According to GGA-PBEsol, a (010) surface slab of Li2TlCl3 (about 8 Å thick (on the ordered crystal's own axes), with Cs for the outermost Tl) has a mean nearest-neighbor separation of 2.507 Å, a vertical distance between the top and bottom atoms of 5.488 Å and a distance from a substituted site to the nearest host atom in the film of 3.388 Å.
At the GGA-PBEsol level, the (11-20) surface of Fe3Co2Ni in P3m1 (7.3 Å film) (remark: not the ground state) shows a mean nearest-neighbor separation of 2.368 Å, a slab thickness between the outermost nuclei of 6.494 Å and a closest atom–atom distance of 2.326 Å.
According to GGA-PBEsol, tetragonal Fe2CoPt(100) in I-4m2, #119 (3.6 Å film) has a mean nearest-neighbor separation of 2.368 Å, a slab thickness between the outermost nuclei of 1.970 Å and a closest atom–atom distance of 2.325 Å.
At the r²SCAN level, the (110) surface of Zr2Pt3Si4 in Cmce (5.1 Å film) shows a mean nearest-neighbor separation of 2.460 Å, a slab thickness between the outermost nuclei of 3.911 Å and a closest atom–atom distance of 2.355 Å.
At the r²SCAN level, trigonal Mg2Pd3Sn(10-10) in P-3m1, #164 (15.6 Å film) shows a mean nearest-neighbor separation of 2.691 Å, a slab thickness between the outermost nuclei of 14.23 Å and a closest atom–atom distance of 2.564 Å.
According to HSE, rhombohedral InSnI3(0001) in R-3, #148 (7.8 Å film) has a mean nearest-neighbor separation of 3.228 Å, a slab thickness between the outermost nuclei of 6.186 Å and a closest atom–atom distance of 3.216 Å.
According to HSE, trigonal CsLiZrF6(11-20) in P312, #149 (8.2 Å film) has a mean nearest-neighbor separation of 1.972 Å, a slab thickness between the outermost nuclei of 8.280 Å and a closest atom–atom distance of 1.674 Å.
According to r²SCAN, orthorhombic ZrRuAl(100) in Cmcm, #63 (6.1 Å film) has a mean nearest-neighbor separation of 2.583 Å, a slab thickness between the outermost nuclei of 3.977 Å and a closest atom–atom distance of 2.508 Å.
According to r²SCAN, the (10-10) surface of In3Ga4Ge2 in P-62m (18.8 Å film) has a mean nearest-neighbor separation of 2.774 Å, a slab thickness between the outermost nuclei of 17.58 Å and a closest atom–atom distance of 2.610 Å.
At the GGA-PBEsol level, a (110) surface slab of Ti2NbCo (about 8 Å thick (on the ordered crystal's own axes), with Ir for the outermost Co) shows a mean nearest-neighbor separation of 2.603 Å, a vertical distance between the top and bottom atoms of 6.584 Å and a distance from a substituted site to the nearest host atom in the film of 2.517 Å.
According to r²SCAN, rhombohedral YNi4GaAl2(10-10) in R-3m, #166 (5.8 Å film) has a mean nearest-neighbor separation of 2.430 Å, a slab thickness between the outermost nuclei of 5.566 Å and a closest atom–atom distance of 2.228 Å.
At the r²SCAN level, hexagonal Ta2WN3(11-20) in P-6m2, #187 (7.3 Å film) shows a mean nearest-neighbor separation of 2.121 Å, a slab thickness between the outermost nuclei of 5.691 Å and a closest atom–atom distance of 2.032 Å.
At the r²SCAN level, tetragonal Hf4C3N(110) in P4/mmm, #123 (9.2 Å film) shows a mean nearest-neighbor separation of 2.232 Å, a slab thickness between the outermost nuclei of 6.991 Å and a closest atom–atom distance of 2.138 Å.
According to r²SCAN, tetragonal AgCu2Al(110) in P4mm, #99 (4.3 Å film) has a mean nearest-neighbor separation of 2.498 Å and a closest atom–atom distance of 2.432 Å.
At the r²SCAN level, monoclinic La5YSb6(010) in C2/m, #12 (13.6 Å film) shows a mean nearest-neighbor separation of 3.166 Å, a slab thickness between the outermost nuclei of 11.47 Å and a closest atom–atom distance of 3.121 Å.
At the r²SCAN level, trigonal TaWN(11-20) in P3m1, #156 (4.6 Å film) shows a mean nearest-neighbor separation of 2.050 Å, a slab thickness between the outermost nuclei of 3.100 Å and a closest atom–atom distance of 2.013 Å.